DFT results

Task: estimate the HSE06 result for CsRbZrF6 (R3).
Answer: calculated band gap 9.09 eV